Calculated properties

r2SCAN+rVV10 run on orthorhombic CsRbInBr3 (Cmmm) finished: average volume per atom = 37.8 A^3/atom
DFT (r2SCAN) run on orthorhombic NbAsTe (Immm) finished: bulk modulus = 96 GPa